Calculations on the Oᵢ–v_Sc pair in Al₂Sc (Fd3̄m, #227) with r2SCAN meta-GGA (remark: not checked against measurements) yield an E_f − E_f,min for O sites, Al-rich limit bounded by zero native defect formation energy of 0.61 eV, an E_f − E_f,min for O sites, Sc-rich limit bounded by zero native defect formation energy of 2.73 eV and a formation energy above that of the most favorable O site, for chemical potentials at the middle of their allowed range of 1.67 eV.
With r2SCAN meta-GGA, we obtain for the Oᵢ–v_Y pair in Al₃Y (P6₃/mmc, #194) (remark: not checked against measurements) an E_f − E_f,min for O sites, Al-rich limit bounded by zero native defect formation energy of 0.06 eV, an E_f − E_f,min for O sites, Y-rich limit bounded by zero native defect formation energy of 3.61 eV and a formation energy above that of the most favorable O site, for chemical potentials at the middle of their allowed range of 1.84 eV.